DFT results

compound; system; functional; remark; r(Zr_attacked–O_leaving) [angstrom]; Zr–H attack distance (target atom to the attacking atom of the molecule) [angstrom]; interatomic distance between the reacting molecule's attacking H and the migrating H [angstrom]; distance between the leaving-group oxygen and the transferring hydrogen [angstrom]
amorphous Zr2Al2O7; reaction Zr-O + H2 → Zr-H + H-O of one molecule with one Zr-O bond, at one 2.23 Å bond picked for a low transition state, with the attacked Zr bonded to 7 O, and the leaving O to 3 Zr at angles of 87° and 146° to the bond, with the molecule beside it, before it reacts; r²SCAN+rVV10; "a learned potential made the glass; other bonds change too"; 3.01; 2.27; 0.76; 2.11